DFT results

1. Mg3HgTe4 [R3m]: SevenNet-0 (machine-learned potential) formation energy from the elements -0.7 eV per atom
2. rhombohedral S3SeTeZn5 [R3m]: PET-OMat-S (machine-learned potential) (remark: without LO-TO splitting) highest Γ-point phonon frequency 316 cm-1
3. rhombohedral BiSbSeTe2 [R3m]: HSE calculated E_gap 0.2 eV
4. tetragonal CNNi8 [P4/mmm], spin-paired calculation: GGA-PBE cell volume per atom 10 Å^3/atom
5. hexagonal BiCu3InPd [P-6m2]: PET-MAD-S 1.6 (machine-learned potential) cell volume per atom 17 Å^3/atom
6. tetragonal CdPb2SeTe2 [I4mm], biaxial ε_∥ = +1%, (001) plane: GGA-PBE (remark: doubtful) average DOS within approximately ±0.2 eV of the Fermi level 0.060 states/eV per atom
7. cubic AuCd [Pm-3m], at the lattice parameters of AuZn: SevenNet-l3i5 (machine-learned potential) (remark: without LO-TO splitting) highest Γ-point phonon frequency 162 cm-1
8. tetragonal AuNi3PtZn3 [P-4m2], biaxial ε_∥ = +1.6%, (100) plane: GGA-PBE cell volume per atom 14 Å^3/atom
9. rhombohedral CCuNO [R3m]: GGA-PBEsol cell volume per atom 12 Å^3/atom
10. wurtzite aluminium antimonide, biaxial ε_∥ = -0.5%, (11-20) plane: GGA-PBEsol unit cell dimension a 4.336 angstrom, c 7.125 angstrom, density 4.240 g/cc, mean nearest-neighbor separation 2.660 angstrom, shortest Sb–neighbor distance in the first coordination shell 2.660 angstrom, longest Sb bond length in the first coordination shell 2.670 angstrom [expt.: unstrained AlSb (cubic, F-43m): density = 4.26 g/cm³ (298 K)]
11. Ba2ZrHfO6 [P4/mmm]: GGA-PBEsol density 7.318 g/cc, mean nearest-neighbor separation 2.253 angstrom, unit cell dimension a 4.172 angstrom, c 8.347 angstrom, mean Hf-site bond distance (CN = 4) 2.079 angstrom
12. trigonal CoCs2F6Fe [P-3m1]: r²SCAN magnetic moment per atom 0.7 Bohr magnetons per atom